DFT results

SOGGA gives a neutral bismuth monovacancy (VBi) in Ga2SbBi (space group P-4m2, #115) (supercell size: 32 atoms) (remark: doubtful) a total spin moment per cell of 0.014 μ_B and a largest on-site spin moment of 0.001 μ_B.

PBEsol+DMFT predicts that a platinum dopant on an iridium site (PtIr) (next to 12 Ir) in CrIr7 (space group Fm-3m, #225) (1-in-28 replacement) has a maximum PM-phase persistent d-shell moment of 1.319 μ_B and a maximum equal-time d-shell moment of 2.437 μ_B.

OFR2 predicts that a neutral W-on-V antisite (site 2 of 6) in V14WMo (space group Cmmm) (32-atom cell) has an electronic DOS in a window of about ±0.4 eV centered on the Fermi energy of 1.427 states/eV per atom.

vdW-DF-cx gives Cu2SiSe3 (space group Cmc21) a calculated band gap Eg of 0.69 eV.

LDA gives an yttrium dopant on a niobium site (YNb) in A15 niobium-germanium (1-in-24 replacement) (remark: doubtful: it includes the strain energy of another functional's geometry) a substitution energy of 1.03 eV.

PBEsol predicts that the (110) surface of YbCeSe3 (space group Cmcm) (7.6 Å film) has a ⟨dNN⟩ of 2.760 Å, a slab thickness between the outermost nuclei of 6.436 Å and a shortest interatomic distance of 2.728 Å.

TASK gives a sheet of HfTeSe4 (space group C2/m) (1 layer) (remark: doubtful) an electron effective mass of 0.20 m0.

HSE06 gives a (110) surface slab of CrZn4 (~13 Å thick ({210} of the parent cubic lattice), outermost Zn replaced by Cu) a WF of 4.40 eV.